DFT results

formula; space group; functional; remark; formation energy [eV/atom]
ZnSr2Ba; #99; HSE06; doubtful: it includes the strain energy of another functional's geometry; -0.06
PdMo; #51; revTPSS; doubtful: it includes the strain energy of another functional's geometry; -0.03
Al3PAsSb; #156; N12; -; -0.22
ZrTi2RuN4; R3m; HSE06; doubtful: it includes the strain energy of another functional's geometry; -1.25
PtSSe; #164; rVV10; -; -0.39
GaAgHf4N2; #187; r2SCAN; -; -1.07
ScInCO; R-3m; r2SCAN; -; -1.28
TaSi; #198; LDA; doubtful: it includes the strain energy of another functional's geometry; -0.49
W3FeV4; #229; SCAN; doubtful: it includes the strain energy of another functional's geometry; -0.07
TiLiKRbOF5; #44; optB86b-vdW; doubtful: it includes the strain energy of another functional's geometry; -3.22
GaAgZnSe2S; #1; PET-OMat-S (machine-learned potential); -; -0.55
YSc2Au3; P4/mmm; LDA; -; -0.85